[HSE06] HfO2 [Pca21], N on O's site next to interstitial H, charge -1, spin 1/2, on the O site with 3 Hf at a mean 2.10 Å, about C1 symmetry, nucleus: N with 1 H at 1.02 Å and 3 Hf at 2.09 to 2.24 Å, part of the defect, 3.46 Å from the atom with the most spin (remark: this charge is never the stable one; the electron may be partly the host's own): ¹⁴N HFC principal value A_ii (lowest in magnitude) = 0.13 MHz, ¹⁴N A-tensor eigenvalue of intermediate magnitude = -0.22 MHz, largest-magnitude principal value of the ¹⁴N hyperfine tensor = -0.30 MHz, core polarisation term of the ¹⁴N isotropic HFCC = -0.03 MHz
[r2SCAN ΔSCF on r2SCAN+rVV10 geometries] bare θ-TaN(0001), ending in Ta, C atom (in C2H5O; bonded to 2 H, O and C) of reacted EtOH (split into C2H5O (on Ta) and H (on Ta)), at a coverage of 1.12/nm² (remark: not checked against measurements; the surface is metastable, as it has a lower form; other products may be lower): core-level C 1s binding-energy shift (relative to C bonded to 2 H, O and C in gaseous EtOH, after adding the adsorbate-free surface's work function) = -0.69 eV, initial-state part of the C 1s shift (relative to C bonded to 2 H, O and C in gaseous EtOH, after adding the adsorbate-free surface's work function) = 1.93 eV, final-state (screening) part of the C 1s shift (relative to C bonded to 2 H, O and C in gaseous EtOH, after adding the adsorbate-free surface's work function) = -2.62 eV
[PBEsol ΔSCF on r2SCAN+rVV10 geometries] pristine NiAl (110) facet, surface Al atom (bonded to 6 Ni and 2 Al, and to Cl of the adsorbate; 0.1 Å above the adsorbate-free surface's top heavy atom; one of 4 alike) beside intact adsorbed NbCl5, at a coverage of 1.08/nm² (remark: its lab check passed, but had no case like this; its calibration, in a metal, may not carry over): Al 2p3/2 binding energy (referenced to the Fermi level, calibrated to one measured line) = 72.85 eV
[HSE06] anatase TiO2 [I4_1/amd], Cr-on-Ti substitution (Cr_Ti), charge +2, spin 1, about Cs symmetry, nucleus: O with 1 Cr at 1.62 Å and 2 Ti at 2.18 to 2.30 Å, 1.62 Å from the atom with the most spin (remark: a lower, rearranged state exists; the ground state is unsure): ¹⁷O isotropic hyperfine coupling constant = 7.54 MHz, electron–nuclear dipolar coupling constant T for ¹⁷O (A∥ = A_iso + 2T) = 4.84 MHz, C_Q(¹⁷O) = 1.42 MHz, nuclear quadrupole coupling asymmetry η = 0.66, atomic spin population (Voronoi partitioning) = -0.154 electrons, local s-channel spin population (PAW-sphere projection) = -0.003 electrons